Simulation summary

Task: estimate the DFT (r2SCAN) result for an In atom (bonded to 5 O; 3.50 Å from the defect) at interstitial H (charge +1; as a hydroxyl; nearest metals Zn at 2.5 Å, Zn at 2.5 Å, In at 2.8 Å, Zn at 3.4 Å and In at 3.5 Å) in low-density amorphous InGaZnO4 (5.53 g/cm³) (remark: such values missed their lab check, which had only other elements; a learned potential made the glass; the sign means little, as η is near 1).
Answer: ¹¹⁵In C_Q -229 MHz and η (EFG) 0.91

Q: What does LAK on r²SCAN geometries give for an In atom (neighbours O at 2.04, 2.10, 2.17 and 2.33 Å; H at 1.80 and 2.35 Å; nearest metal Zn at 2.98 Å; 1.8 Å from the defect) at an O vacancy holding two H (charge 0; as two H on metals; the missing O was bonded to 3 In; nearest metals In at 2.0 Å, In at 2.3 Å, In at 2.8 Å, Zn at 3.5 Å and Zn at 3.6 Å) in amorphous indium-zinc oxide (1:5 In:Zn) (remark: such values missed their lab check, which had only other elements; a learned potential made the glass)?
A: The ¹¹⁵In C_Q is 373 MHz and the η (EFG) is 0.36.

Task: estimate the HSE06 on r²SCAN geometries result for an In atom (bonded to 5 O at 2.10 to 2.17 Å) in amorphous indium gallium zinc oxide with an atomic ratio of In:Ga:Zn = 5:1:3 (non-defective cell, melt-quench realization 2) (remark: such values missed their lab check, which had only other elements; a learned potential made the glass).
Answer: ¹¹⁵In C_Q 293 MHz

Task: estimate the HSE06 on r²SCAN geometries result for an In atom (bonded to 6 O at 2.11 to 2.59 Å) in amorphous In2O3 (defect-free, quenched sample 4) (remark: such values missed their lab check, which had only other elements; a learned potential made the glass).
Answer: ¹¹⁵In C_Q 230 MHz

Task: estimate the HSE06 on r²SCAN geometries result for an In atom (bonded to 5 O at 2.04 to 2.22 Å) in amorphous indium gallium zinc oxide with an atomic ratio of In:Ga:Zn = 10:1:1 (non-defective cell, melt-quench realization 4) (remark: such values missed their lab check, which had only other elements; a learned potential made the glass; the sign means little, as η is near 1).
Answer: ¹¹⁵In C_Q 148 MHz

Task: estimate the HSE06 on r²SCAN geometries result for an In atom (bonded to 6 O at 2.00 to 2.46 Å) in amorphous indium-gallium oxide (2:1 In:Ga) (non-defective cell, melt-quench realization 2) (remark: such values missed their lab check, which had only other elements; a learned potential made the glass).
Answer: ¹¹⁵In C_Q -321 MHz

Task: estimate the HSE06 on r²SCAN geometries result for an In atom (bonded to 6 O; 3.87 Å from the defect) at an O vacancy holding two H (charge 0; as two H on metals; the missing O was bonded to 2 Ga and 1 Zn; nearest metals Ga at 1.9 Å, Zn at 1.9 Å, Ga at 2.2 Å, Ga at 2.8 Å and In at 3.6 Å) in amorphous indium gallium zinc oxide with an atomic ratio of In:Ga:Zn = 2:1:1 (remark: such values missed their lab check, which had only other elements; a learned potential made the glass; includes a lasting rearrangement of the glass; the sign means little, as η is near 1).
Answer: ¹¹⁵In C_Q 144 MHz

Q: What does HSE06 on r²SCAN geometries give for an In atom (bonded to 5 O at 2.09 to 2.19 Å) in amorphous indium gallium zinc oxide with an atomic ratio of In:Ga:Zn = 1:1:2 (non-defective cell, melt-quench realization 5) (remark: such values missed their lab check, which had only other elements; a learned potential made the glass)?
A: The ¹¹⁵In C_Q is 225 MHz.

Q: What does DFT (r2SCAN) give for an In atom (with a share of the trapped electrons; neighbours O at 2.13, 2.18, 2.25 and 2.30 Å; nearest metal In at 2.84 Å; 4.41 Å from the defect) at interstitial H (charge -1; as a hydroxyl; nearest metals In at 2.4 Å, In at 2.5 Å, In at 2.8 Å, In at 2.9 Å and In at 2.9 Å) in amorphous indium gallium zinc oxide with an atomic ratio of In:Ga:Zn = 4:1:1 (remark: such values missed their lab check, which had only other elements; a learned potential made the glass; it may ionize in a larger cell; metals trap two of the electrons, and in HSE06 such forms are almost never as stable as charge +1; includes a lasting rearrangement of the glass)?
A: The ¹¹⁵In C_Q is 275 MHz and the η (EFG) is 0.57.

Q: What does DFT (r2SCAN) give for an In atom (with a share of the trapped electrons; neighbours O at 2.12, 2.17, 2.33, 2.38 and 2.53 Å; nearest metal Zn at 2.70 Å; 2.52 Å from the defect) at interstitial H (charge -1; as a hydroxyl; nearest metals Ga at 2.3 Å, Ga at 2.4 Å, Ga at 2.5 Å, In at 2.5 Å and In at 2.8 Å) in amorphous indium gallium zinc oxide with an atomic ratio of In:Ga:Zn = 2:3:1 (remark: such values missed their lab check, which had only other elements; a learned potential made the glass; it may ionize in a larger cell; metals trap two of the electrons, and in HSE06 such forms are almost never as stable as charge +1; the sign means little, as η is near 1)?
A: The ¹¹⁵In C_Q is -155 MHz and the η (EFG) is 0.92.

Task: estimate the DFT (r2SCAN) result for an In atom (bonded to 6 O; 3.63 Å from the defect) at an O vacancy (charge 0; the missing O was bonded to 3 In; nearest metals In at 1.8 Å, In at 2.0 Å, In at 2.0 Å, Ga at 3.2 Å and In at 3.6 Å) in amorphous indium-gallium oxide (1:1 In:Ga) (remark: such values missed their lab check, which had only other elements; a learned potential made the glass).
Answer: ¹¹⁵In C_Q -404 MHz and η (EFG) 0.36

Q: What does DFT (r2SCAN) give for an In atom (neighbours O at 2.16, 2.18, 2.21, 2.26, 2.35 and 2.39 Å; nearest metal Ga at 3.12 Å; 2.72 Å from the defect) at interstitial H (charge +1; as a hydroxyl; nearest metals Zn at 2.5 Å, Zn at 2.5 Å, In at 2.6 Å, Zn at 2.7 Å and In at 2.7 Å) in amorphous indium gallium zinc oxide with an atomic ratio of In:Ga:Zn = 1:1:4 (remark: such values missed their lab check, which had only other elements; a learned potential made the glass; includes a lasting rearrangement of the glass)?
A: The ¹¹⁵In C_Q is 233 MHz and the η (EFG) is 0.06.